Simulation summary

[r²SCAN] La2YMg5 (I4/mmm, tetragonal): density of states at the Fermi level = 0.84 per eV per atom
[r²SCAN] Ag6ZnSb (P4/mmm): smallest silver–silver separation d_min = 2.81 angstrom, Ag–Zn nearest-neighbor distance = 2.88 angstrom, Ag–Sb nearest-neighbor distance = 2.93 angstrom
[r2SCAN+rVV10] SrTeSe2 (Pmn2_1, orthorhombic): elastic stiffness C11 = 58.3 GPa, elastic stiffness C12 = 15.6 GPa, elastic stiffness C13 = 30.9 GPa, elastic stiffness C22 = 36.5 GPa, elastic stiffness C23 = 19.6 GPa, elastic stiffness C33 = 39.4 GPa
[r2SCAN+U] SrNi2(AsO4)2·2H2O (C2/m): H–O nearest-neighbor distance = 0.97 angstrom, As–O nearest-neighbor distance = 1.67 angstrom, Ni–O nearest-neighbor distance = 2.05 angstrom, Sr–O nearest-neighbor distance = 2.59 angstrom